Crystal	Symmetry	Case	measured	Functional	Remark	Result
orthorhombic TiSiGe	Amm2	+1.5% (010) biaxial strain, out-of-plane dimension fixed	-	GGA-PBEsol	-	density of states within about 0.2 eV of the Fermi energy 0.286 states/eV per atom; strain energy 6.126 meV per atom; average in-plane stress (tensile positive) 4.274 GPa
orthorhombic Al₃Fe₅	Cmmm	uniaxial strain ε = +1.5% along [001]	-	r²SCAN	doubtful: it relaxed to a cell whose proportions differ from the given one's by over 8%	density of states within about 0.2 eV of the Fermi energy 0.630 states/eV per atom; spin polarization P close to the Fermi level -40.78 %; largest single-site spin moment (m_max) 2.780 μB; strain energy 1.687 meV per atom; uniaxial stress (+ tensile, − compressive) 3.563 GPa
NiAgCu6	Pmm2	-	-	GGA-PBEsol	-	density of states within about 0.2 eV of the Fermi energy 0.409 states/eV per atom
tetragonal CuFe₂Nb₃	P4/mmm	-	-	GGA-PBEsol	-	density of states within about 0.2 eV of the Fermi energy 0.964 states/eV per atom; spin polarization P close to the Fermi level 33.61 %; largest single-site spin moment (m_max) 1.148 μB
cubic Ni₃Ge	Fm3̄m	-	-	WC	-	density of states within about 0.2 eV of the Fermi energy 0.692 states/eV per atom; average band velocity magnitude at E_F 4.454 10⁵ m/s
orthorhombic CuSrO₂	-	uniaxial strain ε = -2% along [010]	-	r²SCAN	-	density of states within about 0.2 eV of the Fermi energy 0.351 states/eV per atom; spin polarization P close to the Fermi level -69.73 %; largest single-site spin moment (m_max) 0.566 μB; strain energy 2.065 meV per atom; uniaxial stress (+ tensile, − compressive) -2.509 GPa
hexagonal Ga₂CoHf₆	P6̄2m	under 8 GPa pressure	-	GGA-PBEsol	-	density of states within about 0.2 eV of the Fermi energy 1.038 states/eV per atom
cubic NpAs	Fm3̄m	-	ordered moment 2.5 μB (NaCl type, for Np)	SCAN+rVV10	-	density of states within about 0.2 eV of the Fermi energy 4.854 states/eV per atom; average band velocity magnitude at E_F 0.520 10⁵ m/s; spin polarization P close to the Fermi level 98.04 %; largest single-site spin moment (m_max) 3.896 μB
tetragonal Al₂La₄O	I4/mmm	+1.2% [110]/[001] shear strain	-	SG4	-	density of states within about 0.2 eV of the Fermi energy 0.904 states/eV per atom
Ti6MoCu	Pmmm	-	-	r²SCAN	-	density of states within about 0.2 eV of the Fermi energy 1.242 states/eV per atom; G_Hill 48.54 GPa; Young's modulus (Voigt–Reuss–Hill average) 129.2 GPa; Poisson's ratio (Voigt–Reuss–Hill average) 0.331; longitudinal sound velocity v_l (polycrystalline) 5.772 km/s; speed of sound (shear waves, polycrystal) 2.902 km/s
trigonal SnSiTe₃	P3̄1m	under biaxial strain of -1.5% in the (0001) plane	-	mTASK	-	density of states within about 0.2 eV of the Fermi energy 0.327 states/eV per atom
trigonal In₂Ti₆N	P3̄m1	under 3 GPa pressure	-	r²SCAN+SOC	-	density of states within about 0.2 eV of the Fermi energy 1.053 states/eV per atom
Sc3Au2Ag	P4/mmm	-	-	HSE	-	density of states within about 0.2 eV of the Fermi energy 0.482 states/eV per atom
rhombohedral Hf₆NO	R3̄	under 6 GPa pressure	-	r²SCAN	-	density of states within about 0.2 eV of the Fermi energy 0.411 states/eV per atom
orthorhombic TiSe	Pnma	-	-	TM	-	density of states within about 0.2 eV of the Fermi energy 0.563 states/eV per atom
rutile RuO₂	-	+6.75% [100]/[001] shear strain	-	GGA-PBEsol	-	density of states within about 0.2 eV of the Fermi energy 0.593 states/eV per atom; strain energy 16.87 meV per atom; shear stress 7.788 GPa
hexagonal NbSi₂	P6/mmm	-	-	r²SCAN	doubtful	density of states within about 0.2 eV of the Fermi energy 0.591 states/eV per atom; average band velocity magnitude at E_F 6.740 10⁵ m/s
rhombohedral In₂Au₂C₃	R3m	-	-	AM05	doubtful: the average over energy may be far from the value at the Fermi level itself, and can even change the other way	density of states within about 0.2 eV of the Fermi energy 0.374 states/eV per atom
orthorhombic SnTi₃	Cmcm	under biaxial strain of -3% in the (001) plane	-	r²SCAN+D3(BJ)	-	density of states within about 0.2 eV of the Fermi energy 0.821 states/eV per atom; strain energy 28.13 meV per atom; average in-plane stress (tensile positive) -9.177 GPa
tetragonal Pd₆MnTa	P4/mmm	under 15 GPa pressure	-	LDA	-	density of states within about 0.2 eV of the Fermi energy 0.295 states/eV per atom; spin polarization P close to the Fermi level 38.25 %; largest single-site spin moment (m_max) 3.632 μB; spin-orbit-induced magnetic anisotropy energy (positive for an easy axis) -0.008 meV per atom; K_u -0.098 MJ/m³; orbital magnetic moment of the most magnetic element 0.032 μB
Au6Al	R-3	-	-	optB86b-vdW	-	density of states within about 0.2 eV of the Fermi energy 0.333 states/eV per atom
tetragonal PtCo₂FeN	P4/mmm	under 12 GPa pressure	-	rMS-RPBEl	-	density of states within about 0.2 eV of the Fermi energy 0.500 states/eV per atom; spin polarization P close to the Fermi level -53.11 %; largest single-site spin moment (m_max) 2.740 μB
Ta3SnC	Cmcm	-	-	GGA-PBEsol	-	density of states within about 0.2 eV of the Fermi energy 0.583 states/eV per atom; G_Hill 67.54 GPa; Young's modulus (Voigt–Reuss–Hill average) 181.3 GPa; Poisson's ratio (Voigt–Reuss–Hill average) 0.342; longitudinal sound velocity v_l (polycrystalline) 4.465 km/s; speed of sound (shear waves, polycrystal) 2.186 km/s
Zr4AlSiC2	P-6m2	-	-	r²SCAN-L	-	density of states within about 0.2 eV of the Fermi energy 0.402 states/eV per atom